Calculated properties

amorphous Ta2O5 surface bearing 4.7 OH per square nanometer, etch step *Ta + *OH + HI(g) → *Ta-I + H2O(g) (HI turning OH into H2O), r(Ta–O) 1.86, 1.90, 1.93, 1.97, 2.16 and 2.17 Å in the initial state, 1.27 nm² cell | r²SCAN+rVV10 (remark: one patch of a glass that a learned potential made; the saddle covers only a later part of the step; the surface is metastable, as it has a lower form; so low a frequency is only rough) | lower bound on the imaginary frequency of the transition state 37 cm⁻¹
gaseous ZnCl2(SMe2), name: dichloro(dimethyl sulfide)zinc | binary-encounter-Bethe (BEB) theory on Hartree-Fock orbitals with an ωB97M-V threshold (remark: this method missed its lab check) | σ_max (total electron-impact ionization) 17.6 Å²
W thermal ALD process WO2Cl2/CH3CH2I/H2 on W(110), doses: 10 Pa for 2 s then 100 Pa for 10 s then 100 Pa for 10 s, with 5 s purges | a mean-field microkinetic model on RPBE//rev-vdW-DF2 (worse than guessing on published processes) (remark: this model missed its lab check; saturation is unsure, as dense layers rebuild the surface; no growth of W; that may be false, as this functional puts deposition too far uphill) | net W growth per cycle at 100 °C 0.00 atoms/nm² | net W growth per cycle at 200 °C 0.00 atoms/nm² | net W growth per cycle at 300 °C 0.00 atoms/nm² | net W growth per cycle at 400 °C 0.00 atoms/nm²
osmium monosilicide [Pm-3m, no. 221], freestanding 0.44-nm-diameter nanowire oriented along the [111] direction, 6 atoms per unit cell, composition Os3Si3 | DFT-r2SCAN (remark: not checked against measurements; magnetic here, unlike the bulk, perhaps spuriously) | energy per atom relative to the bulk crystal at 0 K 1.904 eV atom⁻¹ | (E − E_bulk)/A at 0 K (A the nominal surface area) 2.62 J/m2
shorted metal-ferroelectric-metal structure of Pca2_1 HfO2(001) with Ti-terminated TiN(111) as top and bottom electrodes, 8 cation planes thick, rock-salt TiN strained to fit the film, abrupt single-domain model, polarization counted from cubic fluorite, with 1/2 O added for each outermost cation at its top interface, at the top electrode | PBEsol with a finer k-mesh on r²SCAN+rVV10 geometries (remark: the same calculation in r2SCAN+rVV10 missed its lab check; includes any change in the interface's bonding) | change in electron Schottky barrier height on polarization reversal (P away from minus toward the electrode) 0.09 eV
complexation equilibrium [Bi(NO3)(H2O)7]²⁺ + NO3⁻ ⇌ [Bi(NO3)2(H2O)4]⁺ + 3 H2O in water, ligand, in any protonation state: nitrate | DLPNO-CCSD(T)/CBS//B3LYP-D4 plus ωB97M-V/SMD solvation with no outer waters (remark: the same calculation in ωB97M-V/SMD missed its lab check; the method's mean absolute error on like measurements is 9.5 log units) | base-10 logarithm of the binding constant K at 25 °C 6.0
α-cristobalite SiO2(101) surface with 4.9 single silanol groups per nm², band of the rock of CH3 bonded to Si (the 2nd highest in wavenumber of 4 such; one mode per cell) at the reacting site after the step O-H* + SiMe3Cl → O-SiMe2Cl* + CH4, computational cell 1.6 nm² in area | r²SCAN+rVV10 (remark: such values missed their lab check in r2SCAN+rVV10; the product may have lower forms) | ν̃_harm with H replaced by ²H 695 cm⁻¹
dissociation CoH* → Co* + H* on Co/Si-terminated CoSi2(110) | RPBE//rev-vdW-DF2 | activation energy (E_a) relative to the adsorbed reactant state 0.30 eV